Computed values

1. ordered In0.5Al0.5S [P-1]: DFT (r2SCAN) (remark: doubtful: it includes the strain energy of another functional's geometry) enthalpy of formation -0.97 eV/atom
2. In2AgBaGe [Imm2]: PET-OMat-S (machine-learned potential) enthalpy of formation -0.35 eV/atom
3. Ag2ZnGeS2Te2 [Fmm2]: DFT (LDA) (remark: doubtful: it includes the strain energy of another functional's geometry) enthalpy of formation -0.19 eV/atom
4. ordered Cd0.8Zn0.2S0.6Te0.4 [R3m]: rev-vdW-DF2 (remark: doubtful: it includes the strain energy of another functional's geometry) enthalpy of formation -0.53 eV/atom
5. LaRuRhAs2 [I-4m2]: DFT (r2SCAN) enthalpy of formation -0.95 eV/atom
6. ordered Cd0.5Mg0.5S [P4/mmm]: DFT (PBEsol) enthalpy of formation -1.01 eV/atom
7. TiTe3 [P4/mmm]: MS-PBEl enthalpy of formation -0.18 eV/atom
8. Al6P3As2Sb [P-4m2]: DFT (PBEsol) enthalpy of formation -0.42 eV/atom
9. Ga3In3S3Te2Se [P31m]: r²SCAN+D3(BJ) enthalpy of formation -0.54 eV/atom
10. ordered SnS0.2Se0.4Te0.4 [R3m]: DFT (PBEsol) enthalpy of formation -0.38 eV/atom
11. Ba2Sr2As2O [I4/mmm]: vdW-DF-cx (remark: doubtful: it includes the strain energy of another functional's geometry) enthalpy of formation -1.88 eV/atom
12. MoRu3RhAl3 [Amm2]: MACE-MPA-0 (machine-learned potential) enthalpy of formation -0.59 eV/atom
13. niobium disulfide (NbS2) [P63/mmc]: HSE06+D3(BJ) enthalpy of formation -1.25 eV/atom [experiment: NbS2 (phase not stated): formation enthalpy = -356 kJ/mol, or -1.23 eV/atom (298.15 K)]
14. TlYTeS [C2/m]: DFT (LDA) (remark: doubtful: it includes the strain energy of another functional's geometry) enthalpy of formation -1.30 eV/atom
15. ordered Ga0.6Al0.4P0.4Sb0.6 [R3m]: OFR2 (remark: doubtful: it includes the strain energy of another functional's geometry) enthalpy of formation -0.26 eV/atom
16. MgBeSe2 [P-4m2]: MACE-MPA-0 (machine-learned potential) enthalpy of formation -0.96 eV/atom